Calculated properties

rev-vdW-DF2 gives the Cl-transfer step from adsorbed AlCl2 to the Mo(321) surface, AlCl2* → AlCl* + Cl* a Al-Cl distance in the transition state (breaking bond) of 2.46 Å, a magnitude of the transition state's imaginary frequency (rigid slab) of 37 cm-1, a net Bader charge on the adsorbate in the transition state of -0.28 e and a zero-point correction to the forward barrier of -0.01 eV.
rev-vdW-DF2 predicts that *Al(N(CH3)2)3Cl → *Al(N(CH3)2)3 + *Cl on CoAl(110) (Al/Co termination) has a Al-Cl distance in the transition state (breaking bond) of 2.44 Å, a magnitude of the transition state's imaginary frequency (rigid slab) of 6 cm-1, a net Bader charge on the adsorbate in the transition state of -0.59 e and a zero-point correction to the forward barrier of -0.05 eV.
rev-vdW-DF2 gives splitting of chemisorbed Al(CH3)Cl into adsorbed Al(CH3) and a chlorine adatom on Al-terminated Al3Ti(110) a Al-Cl distance in the transition state (breaking bond) of 3.30 Å, a magnitude of the transition state's imaginary frequency (rigid slab) of 55 cm-1, a net Bader charge on the adsorbate in the transition state of -0.83 e and a zero-point correction to the forward barrier of -0.01 eV.
rev-vdW-DF2 gives surface decomposition of Al(CH3)Cl2* to Al(CH3)Cl* + Cl* on the Al termination of θ-CuAl2(001) a Al-Cl distance in the transition state (breaking bond) of 3.24 Å, a magnitude of the transition state's imaginary frequency (rigid slab) of 71 cm-1, a net Bader charge on the adsorbate in the transition state of -1.36 e and a zero-point correction to the forward barrier of -0.02 eV.
rev-vdW-DF2 gives the Cl-transfer step from adsorbed AlH2Cl to the Ir(111) surface, AlH2Cl* → AlH2* + Cl* (remark: the barrier may be far too high, as the path may not begin at the reactant's lowest pose) a Al-Cl distance in the transition state (breaking bond) of 3.76 Å, a magnitude of the transition state's imaginary frequency (rigid slab) of 39 cm-1, a net Bader charge on the adsorbate in the transition state of 0.83 e and a zero-point correction to the forward barrier of -0.03 eV.
rev-vdW-DF2 predicts that AlCl2* -> AlCl* + Cl* on γ-TiAl(110) with Al termination has a Al-Cl distance in the transition state (breaking bond) of 3.42 Å, a magnitude of the transition state's imaginary frequency (rigid slab) of 48 cm-1, a net Bader charge on the adsorbate in the transition state of -1.10 e and a zero-point correction to the forward barrier of -0.01 eV.
rev-vdW-DF2 predicts that splitting of chemisorbed Al(CH3)2Cl into adsorbed Al(CH3)2 and a chlorine adatom on Al-terminated Al3Ta(110) (remark: the saddle is mainly another motion than the bond's breaking) has a Al-Cl distance in the transition state (breaking bond) of 3.89 Å, a magnitude of the transition state's imaginary frequency (rigid slab) of 68 cm-1, a net Bader charge on the adsorbate in the transition state of -0.94 e and a zero-point correction to the forward barrier of -0.03 eV.
rev-vdW-DF2 gives AlClI* → AlI* + Cl* on Al/Ir-terminated IrAl(110) a Al-Cl distance in the transition state (breaking bond) of 3.17 Å, a magnitude of the transition state's imaginary frequency (rigid slab) of 29 cm-1, a net Bader charge on the adsorbate in the transition state of 0.48 e and a zero-point correction to the forward barrier of -0.01 eV.
rev-vdW-DF2 gives AlH(CH3)Cl* → AlH(CH3)* + Cl* on Al/Ni-terminated NiAl(110) a Al-Cl distance in the transition state (breaking bond) of 4.12 Å, a magnitude of the transition state's imaginary frequency (rigid slab) of 87 cm-1, a net Bader charge on the adsorbate in the transition state of -0.02 e and a zero-point correction to the forward barrier of -0.02 eV.